Computed values

amorphous Sn52In38Si10 oxide | r2SCAN+rVV10 (remark: a learned potential made the glass) | density (d): 6.299 g/cm³ | Young's modulus E: 113 GPa | average cation coordination number: 5.66 | average bond distance: 2.072 Å | formation energy E_f: -1.89 eV atom⁻¹
a-Ge–Sb–Te–S (21 at.% Ge, 13 at.% Sb, 45 at.% Te and 21 at.% S) | r2SCAN with HSE06's shift (remark: a learned potential made the glass) | n at 1550 nm: 3.608
a-SnSiHfInOx (Sn:Si:Hf:In = 58:22:14:6) | r2SCAN with HSE06's shift (remark: a learned potential made the glass) | calculated Eg (Tauc): 3.16 eV | n at 633 nm: 1.942
amorphous zirconium titanium hafnium oxide (Ti/(Zr+Ti+Hf) = 0.17, Hf/(Zr+Ti+Hf) = 0.1) | r2SCAN+rVV10 (remark: a learned potential made the glass) | density (d): 5.782 g/cm³ | Young's modulus E: 150 GPa | average cation coordination number: 6.54 | average bond distance: 2.111 Å | formation energy E_f: -3.62 eV atom⁻¹